{"formula": "ordered ScAl₀.₅In₀.₅", "sg": "Fm3̄m, #225", "xc": "GGA-PBEsol", "C44 [GPa]": 76.07, "Poisson's ratio νH in the Hill approximation": 0.333}
{"formula": "BeS₂Zn", "sg": "I4̄2d, #122", "xc": "PET-OMAD-S (machine-learned potential)", "C44 [GPa]": 60.81, "Poisson's ratio νH in the Hill approximation": 0.265, "polycrystalline longitudinal sound velocity [km s⁻¹]": 6.468, "aggregate shear-wave velocity VS [km s⁻¹]": 3.659, "Debye characteristic temperature from elastic data [K]": 476.1}
{"formula": "YRuGa", "sg": "P-62m", "xc": "PET-OMat-S (machine-learned potential)", "C44 [GPa]": 56.72, "Poisson's ratio νH in the Hill approximation": 0.334, "polycrystalline longitudinal sound velocity [km s⁻¹]": 4.694, "aggregate shear-wave velocity VS [km s⁻¹]": 2.346, "Debye characteristic temperature from elastic data [K]": 294.8}
{"formula": "LuO₆SbTi", "sg": "P312, #149", "xc": "SevenNet-0 (machine-learned potential)", "C44 [GPa]": 75.75, "Poisson's ratio νH in the Hill approximation": 0.298, "polycrystalline longitudinal sound velocity [km s⁻¹]": 6.054, "aggregate shear-wave velocity VS [km s⁻¹]": 3.245, "Debye characteristic temperature from elastic data [K]": 466.7}